DFT results

DFT-r2SCAN predicts that Cs1 Lu1 Sn1 (space group P4/nmm, tetragonal) has a volume of 41.9 Å³/atom.

r²SCAN+U predicts that Co1 Cs2 O3 (space group Cmce, orthorhombic) has a volume of 21.7 Å³/atom.

r²SCAN+rVV10 gives Ba1 Mo1 O6 Sr1 Ta1 (space group F-43m, cubic) a volume of 13.3 Å³/atom.

DFT-r2SCAN predicts that K2CrIr3P4 (space group C222) has a volume of 20.4 Å³/atom.